rhombohedral ordered Ba₀.₅Sr₃.₅Al₆O₁₂Se (space group #160), (101̄0) surface plane / r2SCAN meta-GGA / surface energy γ 1.32 J/m2
Hf5Si3 (space group P63/mcm), (10-11) surface / r2SCAN+rVV10 / surface energy γ 2.46 J/m2
GdPt2Zn3 (space group P6/mmm), (11-20) surface / r2SCAN meta-GGA / surface energy γ 1.37 J/m2
tetragonal ordered Ge₀.₅Si₀.₅O₂ (space group #82), (100) surface plane / r2SCAN meta-GGA / surface energy γ 1.20 J/m2
tetragonal MgHfN₂ (space group #141), (001) surface plane / r2SCAN meta-GGA / surface energy γ 1.40 J/m2
orthorhombic Ge₄Se₉ (space group #29), (001) surface plane / r2SCAN+rVV10 / surface energy γ 0.11 J/m2
NaBa4Al2B8O18Br3 (space group P42nm), (101) surface / r2SCAN meta-GGA / surface energy γ 0.86 J/m2
orthorhombic titanium monoboride (space group #62), (102) surface plane / r2SCAN meta-GGA / surface energy γ 2.99 J/m2